Computed values

[r2SCAN + transition-state theory with r2SCAN vibrations] Ru [P6₃/mmc], Ru divacancy (remark: this method missed its lab check on diffusion in compounds, but not in pure metals): base-10 logarithm of the point-defect diffusivity (cm²/s) at 300 °C for migration within the basal plane = -14.2
[RPBE + transition-state theory with r2SCAN vibrations] Al₃Sc [Pm-3m], 0.2 atomic percent excess aluminum (remark: the same calculation in r2SCAN missed its lab check on diffusion in compounds; a lower path may exist): local Arrhenius slope at 300 °C, as an activation energy, of the net-transport (not tracer) diffusivity of Al = 2.35 eV, log10 D_Al (cm²/s) at 100 °C, net transport, not tracer = -32.4, log10 D_Al (cm²/s) at 300 °C, net transport, not tracer = -21.3, log10 D_Al (cm²/s) at 400 °C, net transport, not tracer = -18.2